formula  symmetry  functional  result
SrAlRuO6  P312  r²SCAN  root-mean-square displacement of Sr along one axis at 298 K 0.102 Å; root-mean-square displacement of Al along one axis at 298 K 0.084 Å; root-mean-square displacement of Ru along one axis at 298 K 0.076 Å; root-mean-square displacement of O along one axis at 298 K 0.100 Å
InBiS$_2$  R3m  r2SCAN+rVV10  root-mean-square displacement of Bi along one axis at 298 K 0.111 Å; root-mean-square displacement of In along one axis at 298 K 0.156 Å; root-mean-square displacement of S along one axis at 298 K 0.114 Å
CuMnTeS  R3m  r²SCAN  root-mean-square displacement of Cu along one axis at 298 K 0.136 Å; root-mean-square displacement of Mn along one axis at 298 K 0.129 Å; root-mean-square displacement of Te along one axis at 298 K 0.121 Å; root-mean-square displacement of S along one axis at 298 K 0.121 Å
RbSc(SeO3)2  P63mc  r²SCAN  root-mean-square displacement of Rb along one axis at 298 K 0.129 Å; root-mean-square displacement of Sc along one axis at 298 K 0.095 Å; root-mean-square displacement of Se along one axis at 298 K 0.093 Å; root-mean-square displacement of O along one axis at 298 K 0.143 Å
Ho(CH$_3$ON)$_2$(HCO$_2$)$_3$  C2  r²SCAN  root-mean-square displacement of N along one axis at 298 K 0.171 Å; root-mean-square displacement of H along one axis at 298 K 0.250 Å; root-mean-square displacement of Ho along one axis at 298 K 0.092 Å; root-mean-square displacement of C along one axis at 298 K 0.139 Å; root-mean-square displacement of O along one axis at 298 K 0.142 Å
GdWO4Cl  C2/m  r²SCAN  root-mean-square displacement of Gd along one axis at 298 K 0.086 Å; root-mean-square displacement of W along one axis at 298 K 0.086 Å; root-mean-square displacement of O along one axis at 298 K 0.125 Å; root-mean-square displacement of Cl along one axis at 298 K 0.143 Å
CuS$_3$O$_9$  Cc  r²SCAN  root-mean-square displacement of Cu along one axis at 298 K 0.115 Å; root-mean-square displacement of S along one axis at 298 K 0.129 Å; root-mean-square displacement of O along one axis at 298 K 0.155 Å
GaCuTeS  I2$_1$2$_1$2$_1$  r²SCAN  root-mean-square displacement of Cu along one axis at 298 K 0.127 Å; root-mean-square displacement of Ga along one axis at 298 K 0.100 Å; root-mean-square displacement of Te along one axis at 298 K 0.094 Å; root-mean-square displacement of S along one axis at 298 K 0.096 Å
RuMnSe$_2$  P$\bar{4}$m2  r2SCAN+rVV10  root-mean-square displacement of Mn along one axis at 298 K 0.098 Å; root-mean-square displacement of Ru along one axis at 298 K 0.095 Å; root-mean-square displacement of Se along one axis at 298 K 0.104 Å
Al$_2$Cu$_2$TeSe$_3$  C2  r²SCAN  root-mean-square displacement of Cu along one axis at 298 K 0.130 Å; root-mean-square displacement of Al along one axis at 298 K 0.098 Å; root-mean-square displacement of Te along one axis at 298 K 0.095 Å; root-mean-square displacement of Se along one axis at 298 K 0.096 Å
chromium diselenide  R3m  r2SCAN+rVV10  root-mean-square displacement of Cr along one axis at 298 K 0.084 Å; root-mean-square displacement of Se along one axis at 298 K 0.090 Å
InSbSe  Cm  r2SCAN+rVV10  root-mean-square displacement of In along one axis at 298 K 0.135 Å; root-mean-square displacement of Sb along one axis at 298 K 0.163 Å; root-mean-square displacement of Se along one axis at 298 K 0.131 Å